First-principles data

## the gas-phase protolysis CrO2Cl2 + HN(CH3)2 → CrO2(N(CH3)2)Cl + HCl
ωB97X-D3(BJ) results
singlet TS entropy relative to isolated reactants (T = 298 K, p = 1 bar): -164.0 J/(mol K)
vibrational zero-point component of Δ‡H on the singlet PES referenced to the separated reactants: -8.8 kJ mol⁻¹

## gas-phase protolysis NbH3Cp2 + N2H4 → NbH3(NH2NH)Cp + CpH
ωB97X-D3(BJ) results
singlet TS entropy relative to isolated reactants (T = 298 K, p = 1 bar): -167.2 J/(mol K)
vibrational zero-point component of Δ‡H on the singlet PES referenced to the separated reactants: -8.7 kJ mol⁻¹

## gas-phase abstraction Sc(acac)3 + H → Sc(CH3C(O)CHC(CH2)O)(acac)2 + H2, acac: acetylacetonate
ωB97X-D3(BJ) results
Δ‡S at 298 K and 1 bar (doublet PES, referenced to separated reactants): -83.4 J/(mol K)
zero-point vibrational energy contribution to the enthalpy of activation from separated reactants along the doublet path: -6.7 kJ mol⁻¹

## vapor-phase conversion of RuHF4 and SiH4 into RuH2F3 and SiH3F by exchange of ligands
ωB97X-D3(BJ) results
remark: spin-contaminated
Δ‡S at 298 K and 1 bar (doublet PES, referenced to separated reactants): -133.5 J/(mol K)
zero-point vibrational energy contribution to the enthalpy of activation from separated reactants along the doublet path: 4.4 kJ mol⁻¹

## homogeneous gas-phase protolytic reaction between WO(NH2)3Cl and NH3 producing WO(NH2)4 and HCl
ωB97X-D3(BJ) results
singlet TS entropy relative to isolated reactants (T = 298 K, p = 1 bar): -136.8 J/(mol K)
vibrational zero-point component of Δ‡H on the singlet PES referenced to the separated reactants: -4.3 kJ mol⁻¹

## the gas-phase ligand exchange AlH2F + SiH4 → AlH3 + SiH3F
ωB97X-D3(BJ) results
singlet TS entropy relative to isolated reactants (T = 298 K, p = 1 bar): -136.8 J/(mol K)
vibrational zero-point component of Δ‡H on the singlet PES referenced to the separated reactants: 9.8 kJ mol⁻¹

## gas-phase protolysis TaH3Cp2 + N2H4 → TaH2(NH2NH)Cp2 + H2
ωB97X-D3(BJ) results
singlet TS entropy relative to isolated reactants (T = 298 K, p = 1 bar): -167.1 J/(mol K)
vibrational zero-point component of Δ‡H on the singlet PES referenced to the separated reactants: 0.5 kJ mol⁻¹

## gas-phase proton-transfer ligand exchange between Si(CH3)3(N(CH3)2) and PH3 forming CH3Si(CH3)2PH2 + HN(CH3)2
ωB97X-D3(BJ) results
singlet TS entropy relative to isolated reactants (T = 298 K, p = 1 bar): -161.3 J/(mol K)
vibrational zero-point component of Δ‡H on the singlet PES referenced to the separated reactants: 14.8 kJ mol⁻¹